DFT results

La2ZnN2 (space group I4/mmm, #139), Ga substituting for Zn, 1 out of 5 by r²SCAN+SOC -> D(E) averaged from about 0.4 eV below to about 0.4 eV above EF 0.243 states/eV per atom
wollastonite-type calcium metagermanate, Ag substituting for Ca (site 3 of 3), 1 out of 6 by r²SCAN -> total spin moment ms of the cell 1 μ_B, highest spin moment of any atom 0.476 μ_B